Computed values

| crystal | symmetry | system | theory | QP gap E$_g$ from r2SCAN-based G0W0 [eV] | smallest same-spin direct gap from G0W0 on top of r²SCAN [eV] | spin splitting of the conduction band edge (r2SCAN+G0W0) [eV] | quasiparticle spin splitting of the VB edge in r²SCAN-based G_0W_0 [eV] |
|---|---|---|---|---|---|---|---|
| MnO$_4$Sr$_2$ | I4/mmm | start: r²SCAN | G₀W₀@r2SCAN | 2.56 | 2.58 | 0.00 | 0.00 |
| infinite-layer SrFeO2 | P4/mmm | start: r²SCAN | G₀W₀@r2SCAN | 0.93 | 1.26 | 0.00 | 0.00 |
| FeO$_3$Sr$_2$ | Immm | start: r²SCAN | G₀W₀@r2SCAN | 1.78 | 1.97 | 0.00 | 0.00 |
| rhombohedral F$_3$Fe | R$\bar{3}$c | start: r²SCAN | G₀W₀@r2SCAN | 5.55 | 5.55 | 0.00 | 0.00 |
| CrMn$_2$O$_6$Sb | R3 | start: r²SCAN | G₀W₀@r2SCAN | 3.06 | 3.29 | 0.00 | 0.00 |
| MnO$_4$S | I$\bar{4}$2m | start: r²SCAN | G₀W₀@r2SCAN | 7.44 | 7.89 | 0.00 | 0.00 |
| MnO$_5$Si$_2$ | C2/c | start: r²SCAN | G₀W₀@r2SCAN | 6.56 | 6.61 | 0.00 | 0.00 |
| MgVO2 | I41/amd | start: r²SCAN | G₀W₀@r2SCAN | 2.63 | 3.37 | 0.00 | 0.00 |
| ZnMn(CO3)2 | R-3 | start: r²SCAN | G₀W₀@r2SCAN | 5.96 | 6.08 | 0.00 | 0.00 |
| F$_6$FeK$_2$Rb | Fm$\bar{3}$m | start: r²SCAN | G₀W₀@r2SCAN | 6.80 | 8.01 | 0.94 | 2.13 |